DFT results

PBE+D3(BJ) run on Cu2H in C2/m, neutral B at an interstitial site (B_i), 36-atom cell, H-rich (remark: doubtful: it includes the strain energy of another functional's geometry) finished: defect formation energy = 2.03 eV
r2SCAN run on TiW in Pm-3m, neutral Ti antisite on the W site (TiW), 32-atom cell, Ti-rich finished: defect formation energy = -0.04 eV
PW91 run on Cu (copper) in Fm-3m, neutral single vacancy (VCu), 27-atom cell, from the pure elements (remark: doubtful: it includes the strain energy of another functional's geometry) finished: defect formation energy = 1.07 eV; vs observed: Cu (fcc, Fm-3m): vacancy formation energy = 1.24 eV (monovacancy, positron annihilation)
PBE run on HfZrN2 in P-1, neutral H at an interstitial site (H_i), 32-atom cell, from the pure elements finished: defect formation energy = 1.36 eV